- reaction Si(CH3)(OC(CF3)(CHC(CF3)(O)))* → hfac* + SiCH3* on Ru(0001), hfac: hexafluoroacetylacetonate: RPBE//rev-vdW-DF2 (remark: not checked against measurements) energy of reaction with all species adsorbed separately -0.17 eV